Task: estimate the WC result for alpha-lithium aluminum oxide (+1% biaxial strain parallel to (0001), zero out-of-plane strain).
Answer: strain energy per atom 2.428 meV atom⁻¹ and mean in-plane stress σ_∥ (positive = tensile) 4.599 GPa

Task: estimate the PET-MAD-S 1.6 (machine-learned potential) result for Ba2In2O5 in Ima2 (-1.5% uniaxial strain along [100]).
Answer: strain energy per atom 1.116 meV atom⁻¹ and stress along the uniaxial loading direction (positive for tension) -1.383 GPa

Task: estimate the PBEsol result for TiZrBa2O6 in P4/mmm, tetragonal (biaxially strained by +3% in the (001) plane) (remark: doubtful).
Answer: strain energy per atom 24.17 meV atom⁻¹

Q: What does PET-OMat-S (machine-learned potential) give for Mn2PtPd5 in P4/mmm (+1.6% biaxial strain in the (110) plane)?
A: The strain energy per atom is 5.863 meV atom⁻¹ and the mean in-plane stress σ_∥ (positive = tensile) is 3.870 GPa.

Task: estimate the PET-OMat-S (machine-learned potential) result for FePO3 in R3m, rhombohedral (biaxially strained by -1.5% in the (0001) plane).
Answer: strain energy per atom 4.330 meV atom⁻¹ and mean in-plane stress σ_∥ (positive = tensile) -3.435 GPa

Q: What does PBEsol give for PbSi2C3 in P6_3mc, hexagonal (biaxially strained by +3% in the (11-20) plane)?
A: The strain energy per atom is 27.05 meV atom⁻¹ and the mean in-plane stress σ_∥ (positive = tensile) is 10.96 GPa.

Task: estimate the PBE+D3(BJ) result for Ca3AsSb in Pm-3m, cubic (under uniaxial strain of +2.4% in the [110] direction, other dimensions fixed).
Answer: strain energy per atom 3.913 meV atom⁻¹ and stress along the uniaxial loading direction (positive for tension) 1.635 GPa

Task: estimate the LDA result for SnGeSeTe in R3m, rhombohedral (under uniaxial strain of +2% in the [0001] direction).
Answer: strain energy per atom 1.293 meV atom⁻¹ and stress along the uniaxial loading direction (positive for tension) 0.781 GPa